Computed values

At the r²SCAN on r²SCAN+rVV10 geometries level, a C atom (in C12H21O5Ti; bonded to 3 C and Ti; C-C 1.38 to 1.52 Å, C-Ti 2.65 Å; one of 2 alike) of the adsorbed product of the step O-Ti(C5Me5)(OMe)2* + O3 → O-Ti(OMe)2(C5Me5O3)* (earlier: Ti(C5Me5)(OMe)3 binds at O-H and loses OMe as MeOH) on α-cristobalite SiO$_{2}$(101) surface with 4.9 single silanol groups per nm² (coverage 0.61 per nm²) (remark: the product may have lower forms) shows a ground-state Bader charge of C of -0.12 e, a Bader charge of C with the core hole (hole charge included) of -1.21 e, a number of electrons gained by the adsorbate on core-hole formation from Bader analysis, which overestimates the charge transfer of 0.12 and a range of initial-state C 1s core-level shifts among like atoms (max − min) of 0.34 eV.

According to r²SCAN on r²SCAN+rVV10 geometries, a C atom (in C11H10Co2O5; bonded to O and Co; one of 4 alike) of the adsorbed product of the step CCTBA → CO* + C11H10Co2O5* (CCTBA dissociates at its Co-C bond) on bare monoclinic-phase HfO$_{2}$ (-111) substrate (coverage 0.76 per nm²) (remark: the product may have lower forms; less sure, as electrons probably drifted into a level that the hole pulls down) has a Bader charge of C with the core hole (hole charge included) of 0.45 e and a number of electrons gained by the adsorbate on core-hole formation from Bader analysis, which overestimates the charge transfer of 0.18.